With r2SCANh, we obtain for monoclinic SnTi<sub>3</sub>O<sub>8</sub> (space group P2) a calculated band gap of 3.77 eV. Calculations on the (112) face of tetragonal Al<sub>6</sub>MoHf (space group P4/mmm) with DFT-r2SCAN yield an electron work function of 4.27 eV.